At the HSE level, Ca2 La1 O6 Ru1 [C2/m] shows an average of the 6 shortest interatomic distances from the La site of 2.366 Å.
According to HSE, Al1 La1 O3 [P2$_1$/m] has an average of the 6 shortest interatomic distances from the La site of 2.465 Å.
At the r²SCAN level, Cu2 In1 La1 Te4 [P2/m] shows an average of the 6 shortest interatomic distances from the La site of 3.213 Å.